Q: What does r²SCAN+rVV10 give for a surface Hf atom (bonded to 6 O and H; 1.4 Å below the adsorbate-free surface's top heavy atom) beside intact adsorbed SiHMe3 on bare monoclinic HfO2(-111) (coverage 0.76 per nm²)?
A: The shortest bond length Hf-O is 2.05 Å, the longest bond length Hf-O is 2.17 Å and the bond length Hf-H is 2.16 Å.